Simulation summary

DFT-r2SCAN gives Ce3Si4 [Immm, #71] a density of 5.61 g/cm³, an energy above competing phases of -18 meV/atom, a cohesive energy of 5.12 eV/atom and a states at Fermi level of 0.70 per eV per atom.
evGW0 predicts that CdBeSe2 [Pna2_1, #33] has a calculated band gap of 3.38 eV.
r²SCAN+rVV10 predicts that AgF2 [Pbcn, #60] has a density of 6.25 g/cm³, an energy above competing phases of 47 meV/atom and a cohesive energy of 2.94 eV/atom. Experimentally, AgF2 (Pbca) has a density of 5.942 g/cm³ (293 K).
r²SCAN+rVV10 predicts that TaFeGe [Pnma, #62] has a surface energy of the lowest termination of the easiest face of 2.03 J/m² and a work function of the lowest termination of the easiest face of 4.55 eV.
DFT-r2SCAN gives KHf2(AsO4)3 [R-3c, #167] a volume of 16.1 Å³ per atom.
the RPA on parting layers (on PBEsol's orbitals, with r²SCAN+rVV10's spacing and relaxation) gives Mg2Al2Se4S [P-3m1, #164] an exfoliation energy by the RPA of 10.2 meV/Å².
DFT-r2SCAN predicts that LiMg2Ga(110) surface [Fm-3m, #225] (remark: on (110), nearest to Ga and Li) has a barrier to splitting gaseous H2 in r2SCAN of 0.749 eV and a transition-state energy for splitting H2 in r2SCAN of 0.75 eV.
DFT-r2SCAN gives MgZnO2 [I41/amd] a volume of 9.5 Å³ per atom.
RPBE gives Pd2Te(110) surface [Pnma, #62] (slab: large) an adsorption energy of O by RPBE of 2.02 eV.
the study of a defect (r²SCAN, against HSE06's band edges) predicts that an interstitial H atom in monoclinic SrAl2O4 has a defect's formation energy in mid-gap, under the growth that favours it of 1.05 eV.
DFT-r2SCAN gives Zr4InGe7 [Pmm2, #25] a net magnetic moment of 0.00 μB per atom.
DFT-r2SCAN predicts that TiNb4C4(31-2) surface [C2/m, #12] (slab: large) has an adsorption energy of F by r2SCAN of -1.585 eV.
DFT-r2SCAN predicts that Bi15Mg32TaO72 [P3] has a net magnetic moment of 0.00 μB per atom.
r²SCAN+rVV10 gives the (103) surface of Rb3Bi2I6Br3 [P21/c] a surface energy of 0.18 J/m².
DD-RSH-CAM with spin-orbit coupling predicts that cinnabar (HgS) [P3221] has a calculated excess of the least direct gap over the band gap by DD-RSH-CAM of 0.07 eV.
r²SCAN+rVV10 predicts that K2ZnCl2F2 [I4/mmm, #139] has a bulk modulus of 38 GPa.
DFT-r2SCAN gives Tl4Mo5O17 [P-1, #2] a shear modulus of 8 GPa and a Young's modulus of 23 GPa.
DFT-r2SCAN gives Ti16Fe15Ge [Fm-3m, #225] a volume of 13.6 Å³ per atom.
r²SCAN+rVV10 predicts that Sc6Sb5Te [C2/m, #12] has a shear modulus of 44 GPa and a Young's modulus of 110 GPa.
DFT-r2SCAN predicts that BaZn2Sb2 [Pnma, #62] has a bulk modulus of 46 GPa.
r²SCAN+rVV10 gives KAg2SbS4 [I-42m] a net magnetic moment of 0.00 μB per atom.
r²SCAN0 predicts that Be35MoO36 [P3m1, #156] has a formation energy of -2.90 eV per atom.
DFT-r2SCAN predicts that CrMn2AlB4 [Pmmm, #47] has a formation energy of -0.40 eV per atom.
DD-RSH-CAM with spin-orbit coupling gives SrThP2 [P6_3/mmc, #194] a calculated excess of the least direct gap over the band gap by DD-RSH-CAM of 0.17 eV.